- BiMnF₆ (C2/m, No. 12): r2SCAN+U+rVV10 energy of formation -2.62 eV per atom